The (10-10) surface of Pd2AuCuSn4 (space group P-3m1) (10.7 Å thick film) was studied in PBEsol, where its electronic density of states near the Fermi level (within about 0.2 eV) equals 0.514 states/eV per atom.

The (1 0 0) surface of LaRhNiSnSb (space group P4/nmm) (8.8 Å thick film) was studied in PBEsol (remark: doubtful), where its electronic density of states near the Fermi level (within about 0.2 eV) equals 0.586 states/eV per atom.

Within r2SCAN, the (11-20) surface of Y4SnC2Bi (space group P-6m2) (9.0 Å thick film) is found to have an electronic density of states near the Fermi level (within about 0.2 eV) of 0.294 states/eV per atom.

Within PBEsol, the (10-10) surface of Sc2Fe3Al (space group P6_3/mmc) (12.9 Å thick film) is found to have an electronic density of states near the Fermi level (within about 0.2 eV) of 0.960 states/eV per atom, a spin polarisation in the vicinity of the Fermi level of -17.25 % and a maximum spin magnetic moment on a single atom of 2.206 μ_B.

The (1 1 0) surface of Ge2C (space group I4_1/amd) (7.4 Å thick film) was studied in HSE06, where its electronic density of states near the Fermi level (within about 0.2 eV) equals 0.305 states/eV per atom.

Within PBEsol, the (1 0 0) surface of TiIn3 (space group I4/mmm) (4.2 Å thick film) (remark: doubtful) is found to have an electronic density of states near the Fermi level (within about 0.2 eV) of 1.055 states/eV per atom.

The (100) surface of MgPdAu6 (space group I4/mmm) (6.0 Å film) was studied in r2SCAN, where its electronic density of states near the Fermi level (within about 0.2 eV) equals 0.340 states/eV per atom.

A (100) film of Pd8Au3 (about 8 Å thick ({510} on the underlying cubic axes), with Pt for the outermost Pd) was studied in HSEsol, where its electronic density of states near the Fermi level (within about 0.2 eV) equals 0.642 states/eV per atom.